DFT results

| Crystal | System | Functional | Remark | Bond length Co-H [Å] | Shortest bond length Co-Co [Å] | Longest bond length Co-Co [Å] | Bond length Co-Si (to the adsorbate) [Å] |
|---|---|---|---|---|---|---|---|
| pristine Co(0001) | surface Co atom (bonded to H and 9 Co, and to Si of the adsorbate; 0.1 Å above the adsorbate-free surface's top heavy atom; one of 3 alike) beside reacted SiH3Cl (split into ClH2Si (on Co) and H (on Co)), coverage 1.19 per nm² | r2SCAN+rVV10 | other products may be lower | 1.62 | 2.42 | 2.60 | 2.22 |